Simulation summary

Compound, Case, Functional, Remark, Mean Mg polar displacement ⟨ua⟩ [Å], Average Mg polar off-centering along b [Å], Polar displacement parallel to c averaged over magnesium sites [Å], P_ionic from formal oxidation states [μC cm⁻²]
NaCl-type MgO with 4 Be substituted for Mg per 16 formula units, "1 SQS cell, (111) film, biax. strain +2%, sp. gr. P1, apc ≤ bpc ≤ cpc", r2SCAN+rVV10, not checked against measurements; for one orientation of the dopants; includes local shifts around the defects, 0.049, 0.056, 0.076, 54.1
rock-salt MgO with 1 Be for Mg in 16 formula units, "(111) film at -1% biaxial strain, space group Cm, pseudocubic axes a ≤ b ≤ c", r2SCAN+rVV10, not checked against measurements; includes local shifts around the defects, 0.016, 0.016, 0.017, 10.9